PBEsol gives orthorhombic As1 La2 Pt1 (Cmcm) a density of states within about 0.2 eV of the Fermi energy of 0.709 states/eV per atom.
r2SCAN gives the (001) surface of monoclinic Ca2 Ga1 Pd6 (C2/m) (d<sub>slab</sub> = 5.9 Å) a density of states within about 0.2 eV of the Fermi energy of 0.279 states/eV per atom.
r2SCAN gives Rb (I4/mmm) a density of states within about 0.2 eV of the Fermi energy of 0.827 states/eV per atom and a mean Fermi velocity ⟨v<sub>F</sub>⟩ of 8.179 10⁵ m/s.
OFR2 predicts that the (001) surface of monoclinic Ga2 Ni5 Pt2 (C2/m) (d<sub>slab</sub> = 11.0 Å) has a density of states within about 0.2 eV of the Fermi energy of 1.415 states/eV per atom.
PBEsol predicts that LaPdSb2 (P4/nmm) has a density of states within about 0.2 eV of the Fermi energy of 0.674 states/eV per atom.
PBEsol gives monoclinic Ag1 In1 Ti1 (C2/m) a density of states within about 0.2 eV of the Fermi energy of 0.766 states/eV per atom, a spin polarization P close to the Fermi level of -13.20 %, a Voigt–Reuss–Hill shear modulus of 41.62 GPa, an E<sub>Hill</sub> of 110.5 GPa, a largest local magnetic moment (spin contribution) of 0.291 μB and a polycrystalline Poisson's ratio ν (Hill average) of 0.327.
MS0 predicts that the (11-20) surface of rhombohedral Hf2 Mg3 (R-3m) (d<sub>slab</sub> = 9.5 Å) has a density of states within about 0.2 eV of the Fermi energy of 0.746 states/eV per atom.
PBEsol predicts that the (100) surface of Pd4Au3Al (I4/mmm) (6.1 Å film) has a density of states within about 0.2 eV of the Fermi energy of 0.481 states/eV per atom.
PBEsol predicts that the (100) surface of orthorhombic Ca1 Cu2 Ga1 Ge1 (Imm2) (d<sub>slab</sub> = 12.0 Å) has a density of states within about 0.2 eV of the Fermi energy of 0.397 states/eV per atom.
PBEsol predicts that the (0001) surface of rhombohedral Mo3 V4 (R-3m) (d<sub>slab</sub> = 18.6 Å) has a density of states within about 0.2 eV of the Fermi energy of 0.898 states/eV per atom.
HSE06 predicts that the (101) surface of tetragonal Si3 V1 W4 (I4/mcm) (d<sub>slab</sub> = 10.7 Å) has a density of states within about 0.2 eV of the Fermi energy of 0.498 states/eV per atom.
BLYP gives the (110) surface of tetragonal Ir4 Sc3 Ti1 (P4/mmm) (d<sub>slab</sub> = 4.4 Å) a density of states within about 0.2 eV of the Fermi energy of 0.540 states/eV per atom.
PBEsol predicts that the (11-20) surface of rhombohedral Co3 Mn3 Si2 (R3m) (d<sub>slab</sub> = 3.9 Å) (remark: doubtful: the cells may be in different spin or electronic states, so their differences needn't come from the stated change) has a density of states within about 0.2 eV of the Fermi energy of 0.707 states/eV per atom, a spin polarization P close to the Fermi level of 2.60 % and a largest local magnetic moment (spin contribution) of 3.577 μB.
HSEsol predicts that ThIrSi3 (I4mm) has a density of states within about 0.2 eV of the Fermi energy of 0.293 states/eV per atom.
PBEsol gives the (101) surface of tetragonal Mg2 Sn5 (P4/mbm) (d<sub>slab</sub> = 7.7 Å) a density of states within about 0.2 eV of the Fermi energy of 0.414 states/eV per atom.
HSE06 gives the (100) surface of tetragonal Cu1 Pt1 W1 (P4/nmm) (d<sub>slab</sub> = 6.9 Å) a density of states within about 0.2 eV of the Fermi energy of 0.458 states/eV per atom.